Within HISS, a regular As-As bond with an added Cl atom near the Al2O3/As-terminated In0.5Ga0.5As(001) interface (top interface Al2O3/In0.5Ga0.5As(001) with As termination, no. 1, 1.2 Å on the In0.5Ga0.5As side) (remark: one site in one model; one charge is only metastable; the passivant doesn't stay bonded at the defect; includes a wider rearrangement of the stack; the same calculation in HSE06 missed its lab check) is found to have a transition level above valence band of In0.5Ga0.5As (+2/0) of -0.33 eV and a transition level above valence band of In0.5Ga0.5As (+1/0) of -0.56 eV.